Crystal; Symmetry; System; Method; Result
FeGeOS; No. 129; -; PBEsol+DMFT; "maximum PM-phase persistent d-shell moment 2.948 μ_B; maximum short-time (τ = 0) d-shell moment 3.089 μ_B"
Co4Ag; No. 166; using the Co4Cu cell parameters; PBEsol+DMFT; "maximum PM-phase persistent d-shell moment 0.640 μ_B; maximum short-time (τ = 0) d-shell moment 1.559 μ_B; quasi-particle mass in units of the bare band mass 1.950"
TiWAs2; No. 26; -; PBEsol+DMFT; "maximum PM-phase persistent d-shell moment 0.073 μ_B; maximum short-time (τ = 0) d-shell moment 1.608 μ_B; quasi-particle mass in units of the bare band mass 1.072"
NiWO4; P2/c; +2% biaxial strain in the (010) plane; PBEsol+DMFT; "maximum PM-phase persistent d-shell moment 1.845 μ_B; maximum short-time (τ = 0) d-shell moment 1.892 μ_B"